First-principles data

- amorphous InGaZnO4, Zn atom (bonded to 5 O at 1.87 to 2.26 Å), defect-free, quenched sample 5: LAK on r2SCAN geometries (remark: such values missed their lab check; a learned potential made the glass) zinc-67 quadrupolar coupling C_Q 28.5 MHz